First-principles data

conversion of H$_{3}$PO$_{4}$ and Si(OH)$_{2}$(CH$_{2}$OH)(OSiH$_{3}$) to Si(OH)$_{2}$(CH$_{2}$OH)(OP(O)(OH)$_{2}$) and SiH$_{3}$(OH) in aqueous medium, in pure water, 1 M undissociated molecules, continuum solvation only by ωB97M-V/SMD//B3LYP-D4 (remark: checked against only a few measurements) → Δ$_{r}$G(25 °C) -0.2 kJ/mol, electronic energy change of the reaction -8.4 kJ/mol
Al$_{3}$GaP$_{4}$ in P$\bar{4}$3m, Er on the Ga site, ordered alloy, elemental reference states for all atomic chemical potentials by HSE06 (remark: the guest's 4f shell is frozen; not checked against measurements) → midgap formation energy -0.44 eV, thermodynamically stable charge state at E$_{F}$ = E$_{VBM}$ + E$_{g}$/2 0.00 e, energy of formation for net charge 0 with the electron chemical potential at the VBM -0.44 eV
amorphous In-Ga oxide (In:Ga = 1:5), Ga atom (bonded to 4 O at 1.82 to 1.88 Å) (the higher in coupling of 2 such), defect-free, quenched sample 5 by LAK on r2SCAN geometries (remark: such values missed their lab check; a learned potential made the glass) → C_Q (e²qQ/h) of ⁷¹Ga 15.4 MHz
rocksalt CaO with 4 Ca replaced by Be in a supercell of 16 formula units, single quasirandom supercell with P1 symmetry at zero stress, pseudocubic axes a, b, c from shortest to longest by PBEsol on r2SCAN+rVV10 geometries (remark: not checked against measurements) → mean Born effective charge Z*$_{aa}$ of O -2.16 e, average O Born charge Z* parallel to b -2.18 e, average c-axis Born charge of oxygen -2.11 e
reaction of HF with In(OH)F(H$_{2}$O)–OIn(OH)$_{2}$(H$_{2}$O) (model compound for In$_{2}$O$_{3}$) that cleaves the In–O linkage in aqueous solution, plus 3 explicit H2O, etchant conc. 1 M, route beginning with attachment of the incoming group to the metal by PBE0-D3(BJ)/SMD//B3LYP-D4 (remark: this method missed its lab check; the metal has fewer neighbors than in many solids, so may react far more easily than its film; the metal may hold too few waters; ωB97M-V's barriers on metals are below measured ones; forms with a further bridge, which can be much lower, were left out) → free energy of activation ΔG$_{act}$ (25 °C, max. rise from reactants or any prior minimum) 42.5 kJ/mol, common logarithm of the transition-state theory (TST) rate per bond per second in 1 molar etchant at 25 °C 5.3
amorphous multicomponent oxide with In, Ga and Zn cations in a mole ratio of 2:1:3, O atom (bonded to 2 In, 1 Ga and 1 Zn; 3.39 Å from the defect) at an O vacancy (charge +2; the missing O was bonded to 3 In and 1 Zn; nearest metals In at 2.3 Å, In at 2.3 Å, In at 2.4 Å, Zn at 2.8 Å and Zn at 3.3 Å) by HSE06 on r2SCAN geometries (remark: such values missed their lab check; a learned potential made the glass) → nuclear quadrupole coupling constant C_Q of ¹⁷O -1.35 MHz
hydroxylated monoclinic HfO2(-111), with 2.3 terminal OH and 2.3 bridging OH per nm², surface Hf atom (bonded to 6 O, and to O of the adsorbate; 1.9 Å below the adsorbate-free surface's top heavy atom; one of 2 alike) beside the adsorbed product of the step Cr(CO)6 → Cr(CO)5* + CO, coverage 0.76 per nm² by r2SCAN on r2SCAN+rVV10 geometries (remark: the product may have lower forms; less sure, as electrons probably drifted into a level that the hole pulls down) → QTAIM charge of Hf in the presence of the core hole, including the hole's charge 2.79 e
zinc-blende indium phosphide in F$\bar{4}$3m, interstitial In, spin magnetic moments of 0 and 1 μB in charge states +3 and +2, respectively by HISS (remark: this method missed its lab check) → trap level E$_{t}$ − E$_{v}$ (2+/3+) 0.83 eV, trap depth E$_{c}$ − E$_{t}$ (2+/3+) 0.90 eV
alpha-quartz SiO2 in P3221, N on O's site next to interstitial Na, charge +1, spin 1/2, about C1 symmetry, nucleus: O with 2 Si at 1.59 to 1.62 Å, 2.74 Å from the atom with the most spin by HSE06 → ¹⁷O A-tensor eigenvalue of smallest magnitude 1.29 MHz, principal component of A(¹⁷O) with the second-largest magnitude 1.65 MHz, largest-magnitude principal value of the ¹⁷O hyperfine tensor -5.70 MHz, core spin-polarisation contribution to A$_{iso}$(¹⁷O) 1.76 MHz
monoclinic ZrO2 in P21/c, Hf on Zr's site next to Si on Zr's site, charge -1, spin 1/2, about C1 symmetry, nucleus: O with 3 Zr at 2.08 to 2.18 Å, 2.69 Å from the atom with the most spin by r2SCAN on HSE06 geometries (remark: in a test radical the isotropic part was over 25% off the all-electron value) → a$_{iso}$(¹⁷O) -27.1 MHz, A$_{dip}$(¹⁷O) (A∥ = A$_{iso}$ + 2A_dip) -3.33 MHz
Sc/P co-doped orthorhombic Pbcn HfO$_{2}$ with 6.25% Sc and 6.25% P on the cation sites, stress-free, Hf$_{28}$Sc$_{2}$P$_{2}$O$_{64}$ SQS supercell, one configuration by r2SCAN+rVV10 → effective coordination number of oxygen 2.7, mean bond length around O 2.024 Å
Y-W co-doped m-HfO$_{2}$ (P21/c), 6.25 cat% Y and 3.12 cat% W, stress-free, Hf$_{29}$Y$_{2}$WO$_{64}$ SQS supercell, one configuration by HSE06 on r2SCAN+rVV10 geometries (remark: not checked against measurements) → calculated band-gap energy (counting any defect levels) 3.83 eV
gaseous Se(NHMe)(NEtMe), name: (ethylmethylamido)(methylamido)selenium by ωB97M-V without VV10//ωB97X-D3(BJ) (remark: not checked against measurements) → isotropic static electronic polarizability 14.5 Å3
amorphous multicomponent oxide with In, Ga and Zn cations in a mole ratio of 1:4:1, O atom (bonded to 2 Ga and 1 Zn; 2.16 Å from the defect) at interstitial H (charge -1; as a hydroxyl; nearest metals Ga at 2.5 Å, Ga at 2.7 Å, In at 2.7 Å, In at 2.7 Å and Zn at 2.8 Å) by r²SCAN (remark: not checked against measurements; a learned potential made the glass; metals trap two of the electrons, and in HSE06 such forms are almost never as stable as charge +1; includes a lasting rearrangement of the glass; without the cell's charged background, about 0.2 eV higher per unit of positive charge; with the core hole its sign may differ) → initial-state O 1s core-level binding energy shift relative to the O average in the defect-free film 0.06 eV, O 1s BE shift (initial state only, same atom, defective minus pristine) 0.11 eV
CN* dissociation to C* and N* on the Al/Ru termination of RuAl(110) by harmonic transition-state theory on optB88-vdW//rev-vdW-DF2 (remark: the same calculation in rev-vdW-DF2 missed its lab check on barriers; the surface itself rearranges) → log10 of the forward rate coefficient in s⁻¹ at 200 °C -2.8, log10 of the forward rate coefficient in s⁻¹ at 300 °C -0.2, log10 of the forward rate coefficient in s⁻¹ at 400 °C 1.7, log10 of the reverse rate constant in s⁻¹ at 300 °C, per site at unit coverages -4.8
amorphous Si$_{2}$N$_{2}$O terminated with 1.7 NH$_{2}$, 3.4 OH and 3.4 NH groups per nm², etch step (*NH)(*O)SiF2 + HF(g) → (*NH)SiF3 + *OH (HF breaking the Si-O back bond, with a neighbouring group of the surface as the proton's relay; once the site has reacted with 1 HF), Si site (starting bonds F 1.58, F 1.60, O 1.62, N 1.68 Å) whose 1.62 Å bond is broken, cell area 1.18 nm² by r2SCAN+rVV10 (remark: its edge-sharing tetrahedra may be unusually reactive; one patch of a glass that a learned potential made; one site of one small amorphous model; the surface is metastable, as it has a lower form) → ΔZPE of reaction, from isolated reactants to product 0.11 eV
clean AlN(10$\bar{1}$0) surface, reaction AsH3(g) → AsH2* + H* (dissociative adsorption; AsH2 goes to the Al atom and H to the N atom) at two top atoms that face each other across a trough (bare Al and bare N), computational cell spanning 1.23 nm^2 by r2SCAN+rVV10 (remark: this method missed its lab check on barriers) → ΔE‡ relative to the adsorbed reactants 0.29 eV, ΔE‡ relative to separated reactants -0.68 eV, reverse barrier 1.29 eV
the reaction Hf(MeCp)(CH3)* → Hf(CH3)* + (MeCp)* on Hf/N-terminated HfN(100) by r2SCAN+rVV10//rev-vdW-DF2 (remark: the same calculation in rev-vdW-DF2 missed its lab check; DFT didn't follow the whole path) → transition-state energy relative to the adsorbed reactant 1.73 eV
diamond cubic silicon, Na–Au defect pair (Na$_{i}$–Au$_{Si}$), charge -1, spin 1/2, about C1 symmetry, nucleus: Si with 4 Si at 2.36 to 2.37 Å, 3.84 Å from the atom with the most spin by r2SCAN on HSE06 geometries (remark: the isotropic part lacks core polarization) → ²⁹Si a$_{iso}$ -30.3 MHz, silicon-29 dipolar hyperfine coupling constant (A∥ − A$_{iso}$)/2 -4.16 MHz
pristine (0001) facet of β-phase Si$_{3}$N$_{4}$, Ta atom (bonded to 4 N and H, and to N of the surface) of intact adsorbed Ta(NtBu)(NEt2)3, coverage 0.67 × 10¹⁴ cm⁻² by r2SCAN ΔSCF on r2SCAN+rVV10 geometries (remark: its lab check passed, but had no case like this; the surface is metastable, as it has a lower form; its calibration, in a metal, may not carry over; less sure for a transition metal in a compound) → Ta 4f7/2 binding energy (referenced to the vacuum level of the adsorbate-free surface, calibrated to one measured line) 30.64 eV
amorphous multicomponent oxide with In, Ga and Zn cations in a mole ratio of 2:3:1, O atom (bonded to 2 In, 1 Ga and 1 Zn at 1.87 to 2.23 Å), defect-free quenched configuration #8 by LAK on r2SCAN geometries (remark: such values missed their lab check; a learned potential made the glass) → nuclear quadrupole coupling constant C_Q of ¹⁷O 2.76 MHz
amorphous indium-gallium oxide (1:2 In:Ga), O atom (bonded to 3 In and 1 Ga; 3.74 Å from the defect) at an O vacancy (charge +2; the missing O was bonded to 2 In and 1 Ga; nearest metals Ga at 2.2 Å, In at 2.5 Å, Ga at 2.5 Å, In at 2.9 Å and In at 3.5 Å) by HSE06 on r2SCAN geometries (remark: such values missed their lab check; a learned potential made the glass; the sign means little, as η is near 1) → nuclear quadrupole coupling constant C_Q of ¹⁷O -2.42 MHz
rutile TiO$_{2}$ with 2 Ti replaced by Y and 1 by Mo in a supercell of 16 formula units, most stable configuration found, fully relaxed cell, P1 symmetry, parent rutile axes a ≤ b, monodomain response at 0 K and fixed strain by PBEsol (remark: the same calculation in r2SCAN+rVV10 missed its lab check; the rutile cell is partly reconstructed; the rutile cell can't hold a distortion that may lower it; seems to include a switch that may be irreversible; the cell is polar, so this may be a frozen ferroelectric's response; undoped rutile TiO2 comes out much too soft) → dielectric constant along c between fields of ±1 MV/cm 334, induced dipole moment per unit volume at 1 MV/cm along +c or −c, whichever is dielectrically stiffer 19.53 μC cm⁻², stored energy per unit volume at 1 MV/cm applied along c in the stiffer sense 10.07 J/cm³, induced polarization at 1 MV/cm in the softer direction along the c axis 39.51 μC cm⁻², dielectric energy storage density at 1 MV/cm along the more polarizable of the +c and −c directions 12.76 J/cm³
near-interfacial V_O defect with one N atom added, a-Al$_{2}$O$_{3}$ on a-InGaZnO$_{4}$, 5.1 Å into the a-Al$_{2}$O$_{3}$ from interface 2 by r²SCAN (remark: one site in one model; a metastable level in HSE06; the glass itself may hold the carrier; the defect moves or rebonds away from this site; includes a wider rearrangement of the stack; an unsure charge correction; the same calculation in HSE06 missed its lab check) → (+3/+2) charge transition level above the VBM of amorphous InGaZnO$_{4}$ 0.94 eV
adsorbate-free amorphous Al$_{2}$O$_{3}$, reaction Al* + CH3OH(g) → Al(OCH3)* + H* (on O) at a top Al atom (originally bonded to 3 O), in-plane supercell area: 1.11 nm2 by HSE06-D3(BJ)//r2SCAN+rVV10 (remark: not checked against measurements; one patch of a glass that a learned potential made) → energy change on ligand uptake -2.49 eV
reduced-density amorphous InGaZnO$_{4}$ (ρ = 5.53 g cm⁻³), In atom (neighbours O at 2.10, 2.15, 2.26 and 2.49 Å; H at 2.44 Å; nearest metal Zn at 2.72 Å; 2.27 Å from the defect) with the most spin in its sphere at an O vacancy holding one H (charge 0; as H on metal; the missing O was bonded to 1 In, 1 Ga and 1 Zn; nearest metals Ga at 1.7 Å, Zn at 2.2 Å, In at 2.3 Å, Ga at 2.8 Å and Ga at 3.3 Å) by HSE06 on r2SCAN geometries (remark: not checked against measurements; a learned potential made the glass; it may ionize in a larger cell; this method's Ga and In couplings were 30 to 70% too small in two measured radicals; the isotropic part lacks core polarization; this form is never the stable one in HSE06) → a$_{iso}$(¹¹⁵In) 7664 MHz, ¹¹⁵In hyperfine coupling tensor principal component (smallest in magnitude) 7604 MHz, ¹¹⁵In hyperfine coupling tensor principal component (intermediate in magnitude) 7608 MHz, A$_{max}$(¹¹⁵In) (hyperfine principal value of largest magnitude) 7780 MHz
amorphous indium-gallium oxide (2:1 In:Ga), O atom (neighbours In at 2.06 Å (which has 6 O), In at 2.18 Å (6 O), In at 2.24 Å (6 O), In at 2.48 Å (5 O); 2.58 Å from the defect) at an O vacancy holding one H (charge +1; as H on metal; the missing O was bonded to 2 In and 1 Ga; nearest metals Ga at 1.9 Å, In at 2.1 Å, In at 2.7 Å, In at 3.3 Å and In at 3.5 Å) by r²SCAN (remark: such values missed their lab check; a learned potential made the glass) → nuclear quadrupole coupling constant C_Q of ¹⁷O -3.24 MHz, electric field gradient asymmetry parameter 0.48
La-Ta co-doped m-Hf$_{0.5}$Zr$_{0.5}$O$_{2}$ (P21/c), 6.25 cat% La and 6.25 cat% Ta, lattice-matched to the polar phase's (001) plane under +2% biaxial strain, own minimum-energy orientation, cation disorder from a single Hf$_{14}$Zr$_{14}$La$_{2}$Ta$_{2}$O$_{64}$ SQS by HSE06 on r2SCAN+rVV10 geometries (remark: not checked against measurements) → calculated band-gap energy (counting any defect levels) 5.17 eV
amorphous indium-zinc oxide (5:1 In:Zn), O atom (bonded to 3 In and 1 Zn at 2.12 to 2.32 Å), defect-free quenched configuration #7 by LAK on r2SCAN geometries (remark: such values missed their lab check; a learned potential made the glass) → nuclear quadrupole coupling constant C_Q of ¹⁷O 3.38 MHz
bare CoSi2(111), ending in a Si-Co-Si trilayer, ordered monolayer of the amine C10H6F17N (R-NH2 → RNH2*, R = 1H,1H,2H,2H-perfluorodecyl), 2-molecule cell, 3.28 molecules/nm² by BEEF-vdW on rev-vdW-DF2 geometries (remark: this kind of calculation missed its lab check; such changes were mostly too negative) → coating-induced work function change -1.83 eV
BH$_{3}$* → BH$_{2}$* + H* on Mo(321) precovered with 3.6 N(CH$_{3}$)$_{2}$/nm², periodic surface cell of 1.11 square nanometres by harmonic transition-state theory on optB88-vdW//rev-vdW-DF2 (remark: the same calculation in rev-vdW-DF2 missed its lab check on clean surfaces' barriers; the layer rearranges into a higher form than its reference, and a lower one may exist) → log10 of the reverse rate constant in s⁻¹ at 300 °C, per site at unit coverages 7.9
Te-doped GaP (F-43m, 3.9×10²⁰ cm⁻³, 1.56% of P sites substituted), regularly spaced neutral dopants, constrained to the pristine r2SCAN cell, no SO coupling by LAK on r2SCAN geometries (remark: not checked against measurements) → Ω$_{cell}$ × rms electron–dopant matrix element M$_{kk}$′ for k and k′ 1.15 Å⁻¹ apart at 0.03 eV from the band edge 120 eV Å³